Computed values

Compound & Symmetry & System & Functional & Remark & Surface energy γ [J m⁻²] \\
\hline
BaMgIn$_{3}$(100) slab & I$\bar{4}$m2, no. 119 & 7.2 Å film & PET-OMat-S (machine-learned potential) & - & 0.56 \\
MnFe$_{2}$Ge(110) slab & Fm$\bar{3}$m, no. 225 & 6.0 Å film & DFT (PBEsol) & doubtful & 2.41 \\
IrRhZn$_{4}$Si$_{2}$(11$\bar{2}$0) slab & P$\bar{6}$m2, no. 187 & 10.1 Å film & r²SCAN+SOC & doubtful: it includes the strain energy of another functional's geometry & 1.60 \\
Mg3Y3CuZn2 & P-62m & (10-10) surface, 6.4 Å film & AM05 & doubtful: it includes the strain energy of another functional's geometry & 1.47 \\
LaHfNbN$_{3}$(100) slab & P2$_{1}$/m, no. 11 & 16.7 Å film & vdW-DF-C09 & doubtful: it includes the strain energy of another functional's geometry & 2.61 \\
Hf$_{3}$ZrIn$_{3}$(0001) slab & P6$_{3}$/m, no. 176 & 7.5 Å film & HISS & doubtful: it includes the strain energy of another functional's geometry & 1.42 \\
AuCu3 & I4/mmm & (100) surface, 5.6 Å film & r²SCAN+SOC & doubtful: it includes the strain energy of another functional's geometry & 1.54 \\
Cd$_{2}$HgO$_{3}$(10$\bar{1}$0) slab & R$\bar{3}$m, no. 166 & 5.9 Å film & DFT (PBEsol) & - & 0.65 \\
Nb$_{8}$Ir(110) slab & I4/mmm, no. 139 & 20.5 Å film & hybrid DFT (HSE06) & doubtful: it includes the strain energy of another functional's geometry & 2.63 \\
Hf$_{2}$Ti$_{2}$BiSb(100) slab & I4mm, no. 107 & 7.9 Å film & DFT (PBEsol) & - & 1.66 \\
NbV$_{2}$(10$\bar{1}$0) slab & P6$_{3}$/mmc, no. 194 & 13.1 Å film & HSE12s & doubtful: it includes the strain energy of another functional's geometry & 2.84 \\
CsO(110) slab & Cmce, no. 64 & 8.0 Å film & MS1 & doubtful: it includes the strain energy of another functional's geometry & 0.20 \\
Na$_{3}$Sr$_{3}$Sb$_{2}$Bi(10$\bar{1}$0) slab & P$\bar{6}$2m, no. 189 & 14.2 Å film & DFT (PBEsol) & - & 0.64 \\
YHOSe(100) slab & P2$_{1}$/m, no. 11 & 20.6 Å film & hybrid DFT (HSE06) & - & 0.48 \\
CaNiAgGe(100) slab & P4/nmm, no. 129 & 9.8 Å film & MS1 & doubtful: it includes the strain energy of another functional's geometry & 0.74 \\
Ru$_{2}$Co$_{3}$(100) slab & C2/m, no. 12 & 7.2 Å film & DFT (LDA) & doubtful: it includes the strain energy of another functional's geometry & 3.47 \\
Zr$_{2}$ZnSi(010) slab & Amm2, no. 38 & 9.5 Å film & PET-OMat-S (machine-learned potential) & - & 1.96 \\
TiMoN(100) slab & P4/nmm, no. 129 & 7.6 Å film & DFT (LDA) & doubtful: it includes the strain energy of another functional's geometry & 3.03 \\
Pb$_{2}$Sn$_{2}$S$_{3}$Te(100) slab & P$\bar{1}$, no. 2 & 20.7 Å film & r²SCAN+rVV10 & doubtful: the cells may differ in a second way, such as a distortion that only some of them made, so their differences needn't come from the stated change & 0.46 \\
Pb2HgS2I2 & C2/m & (010) surface, 8.9 Å film & DFT (PBEsol) & - & 0.22 \\
NbCuSn(010) slab & Pnma, no. 62 & 7.8 Å film & hybrid DFT (HSE06) & doubtful: it includes the strain energy of another functional's geometry & 1.72 \\
Ti$_{3}$B$_{3}$N(001) slab & Cmcm, no. 63 & 4.5 Å film & HISS & doubtful: it includes the strain energy of another functional's geometry & 3.61 \\
Ti$_{4}$AlSnC$_{2}$(11$\bar{2}$0) slab & P$\bar{6}$m2, no. 187 & 4.6 Å film & DFT (PBEsol) & - & 2.47 \\
La$_{2}$Cu$_{3}$Al(10$\bar{1}$0) slab & P6$_{3}$/mmc, no. 194 & 14.4 Å film & vdW-DF3-opt1 & doubtful: it includes the strain energy of another functional's geometry & 1.15 \\
RuRh$_{3}$Co$_{2}$(11$\bar{2}$0) slab & P3m1, no. 156 & 6.6 Å film & DFT (r2SCAN) & - & 2.54 \\
Cd2Zn3S2Se3 & Imm2 & (100) surface, 6.0 Å film & r²SCAN+SOC & doubtful: it includes the strain energy of another functional's geometry & 0.45 \\
NaGaSi(11$\bar{2}$0) slab & P6$_{3}$/mmc, no. 194 & 6.1 Å film & r²SCAN+D3(BJ) & - & 1.13 \\
V$_{2}$CrMn(110) slab & Fm$\bar{3}$m, no. 225 & 8.1 Å film & vdW-DF2 & doubtful: it includes the strain energy of another functional's geometry & 2.55 \\
CrNi$_{5}$Zn$_{4}$(110) slab & P4/mmm, no. 123 & 7.3 Å film & DFT (r2SCAN) & - & 2.03 \\
Ba$_{8}$Ca(001) slab & I4/mmm, no. 139 & 9.4 Å film & r²SCAN+SOC & doubtful: it includes the strain energy of another functional's geometry & 0.33 \\
Sc$_{6}$Ga$_{2}$N(111) slab & Fm$\bar{3}$m, no. 225 & 10.0 Å film & DFT (r2SCAN) & - & 1.37 \\
BaAgBi(100) slab & P4/nmm, no. 129 & 12.4 Å film & DFT (PBEsol) & - & 0.59 \\